Simulation summary

| Crystal | Symmetry | Functional | Theoretical VBM–CBM gap [eV] |
|---|---|---|---|
| AlGa2P3 | P3m1, trigonal | RPBE | 1.8 |